## tin dioxide (101)/potassium bromate (11-20) heterostructure
r2SCAN+rVV10 with HSE06 band edges results
valence band offset (SnO2 relative to KBrO3): 0.191 eV
conduction band offset (SnO2 relative to KBrO3): -1.74 eV

## calcium fluoride (110)/calcium bromide (110)
r2SCAN+rVV10 results
work of separation: 0.157 J/m^2
shortest film–substrate distance: 2.98 Å
interface dipole: -0.237 eV